1. Ga solute atom at the Σ9 (114) symmetric tilt grain boundary about the [1-10] axis in body-centred cubic Mo, most favorable segregation site, 1 solute per 0.84 nm²: r²SCAN d_min(Ga-Mo) at the Ga solute 2.58 Å, Ga solute charge from Bader analysis -0.51 e, Voronoi volume of the Ga solute 14.8 Å3